r²SCAN predicts that La6Ru2Pd in C2/m has an unscreened Drude plasma frequency ħω_p of 3.37 eV, a minimum unscreened ħω_p over polarizations of 2.80 eV, a lowest plasmon energy ħω_pl of 10.52 eV, a percentage of solar radiation absorbed by an opaque slab of 45 %, a visible light transmittance of a 10 nm film of 23 % and an energy width ΔE of the hyperbolic window of 0.00 eV.

r²SCAN predicts that Co5Si3 in P63/mcm has an average partial charge on cobalt by Bader partitioning of -0.18 e and an average partial charge on silicon by Bader partitioning of 0.30 e.